Calculated properties

| compound | symmetry | system | functional | result |
|---|---|---|---|---|
| AlInO₃ | P6₃/mmc | - | HSE06 | calculated min. direct gap 4.44 eV |
| Os₂LuSi₂ | I4/mmm | - | r2SCAN | net spin moment 0.00 Bohr magnetons per atom |
| Zr2O | P-3m1 | (01-11) surface | r2SCAN | vacuum work function 3.30 eV |
| Ti₂MnZnO₆ | R3 | - | r2SCAN | net spin moment 0.00 Bohr magnetons per atom |